Computed values

LAK on r2SCAN geometries gives Nb-doped SnO2 (P42/mnm, 2.08% of Sn sites substituted, 5.7×10²⁰ cm⁻³) (periodically doped with neutral impurities, r2SCAN cell parameters from before doping, excluding SOC) (remark: not checked against measurements; dopant states pin the Fermi level, so the carrier count is an estimate) a mean energy of the lowest Nb d level in the conduction band (above the valence band edge) of 2.97 eV, a bottom of the lowest Nb d level in the conduction band (above the valence band edge) of 2.95 eV, a top of the lowest Nb d level in the conduction band (above the valence band edge) of 2.98 eV, a filling of the lowest Nb d level in the conduction band of 7 % and a share on Nb of the lowest Nb d level in the conduction band of 72 %.